Compound	Symmetry	Theory	Remark	Result
Ca4Tc5O20	I41/a, no. 88	r2SCAN meta-GGA	the magnetic order is undecided	net magnetic moment 0.03 μB/atom
Ba2La(CO3)3F	P21/m, no. 11	r2SCAN meta-GGA	-	density 4.66 g/cm³; energy above competing phases -3 meV/atom; cohesive energy 6.22 eV/atom
Li3Ag15IBr17	P31m	DD-RSH-CAM with spin-orbit coupling	-	calculated band gap 2.91 eV
BaSi2O5	C2/c, no. 15	r2SCAN meta-GGA	-	net magnetic moment 0.00 μB/atom